Simulation summary

| Formula | Case | Theory | Remark | Vertical level above the valence band of monoclinic HfO₂, charge +1 to 0 [eV] | E(q = 0, geometry of q = +1) − E(q = 0, relaxed geometry) [eV] | Configuration-coordinate difference ΔQ between the +1 and 0 charge states [amu^½ Å] |
|---|---|---|---|---|---|---|
| O vacancy near the interface of monoclinic HfO₂ with its (001) face on amorphous SiO₂ | 4.8 Å into the amorphous SiO2 from interface 1, at a site bonded to 2 Si | HSE06 | one site in one model; a metastable level; this method missed its lab check; includes rebonding | 3.50 | 2.35 | 3.8 |